NbWB₂ in Amm2, #38 was studied in vdW-DF-cx, where its volume equals 10.8 Å³/atom.

Within BEEF-vdW, Sb₄TeSe₃Cl₄ in P3m1, #156 is found to have a volume of 32.4 Å³/atom.